PBE+D3(BJ) run on ordered Hf0.5Ti0.5Cl4 (P2) finished: compression modulus = 12 GPa
DFT-PBEsol run on Al2CS (P3m1) finished: E_f = -0.4 eV atom⁻¹